Calculated properties

LiZnTiVN$_{4}$ [Pc, #7] | r2SCAN with the gap of HSE06, with independent particles | Im(ñ) of the film at 248 nm: 1.60 | refractive index n of the film at 248 nm: 2.76
Tl$_{4}$Al$_{3}$Si$_{3}$O$_{12}$F [P$\bar{4}$3n, #218], temperature: 300 | Boltzmann equation in PET-MAD, on a structure that the potential relaxed and DFT didn't | relative coherence contribution to the lattice thermal conductivity at 300 K (BTE, machine-learned potential): 39.96 % | MLIP-BTE ratio of four-phonon to total scattering for heat-conducting modes at T = 300 K: 17.6 % | thermal-conductivity-weighted median phonon mean free path at 300 K from the BTE with a machine-learning interatomic potential: 2.2 nm | lattice thermal conductivity κ$_{a}$ at 300 K (Boltzmann transport, ML potential): 1.34 W m⁻¹ K⁻¹ | lattice contribution to the thermal conductivity along b at 300 K (Boltzmann transport, ML interatomic potential): 1.34 W m⁻¹ K⁻¹ | lattice thermal conductivity κ$_{L}$ in the c direction at 300 K from the phonon BTE with a machine learning interatomic potential: 1.34 W m⁻¹ K⁻¹
MnGe(BO3)2 [P312] | r2SCAN+U | total magnetic moment per atom: 0.0 Bohr magnetons per atom
PbHg$_{3}$Ti$_{4}$O$_{12}$ [R$\bar{3}$, #148] | r2SCAN+rVV10 | incompressibility: 170 GPa
In$_{2}$Nb$_{4}$O$_{11}$ [R$\bar{3}$c, #167] | r2SCAN meta-GGA | mass density: 6.01 g/cm3 | signed distance to the hull of all other phases (positive above): 51 meV per atom
TiNb$_{2}$Te$_{6}$ [P$\bar{3}$1m, #162] | r2SCAN+rVV10 | total magnetic moment per atom: 0.0 Bohr magnetons per atom
NF3 [R3c], (0001) surface | r2SCAN+rVV10 | specific surface energy: 0.1 J/m²
MgPdO$_{3}$ [R3c, #161] | r2SCAN meta-GGA | average volume per atom: 10 A^3/atom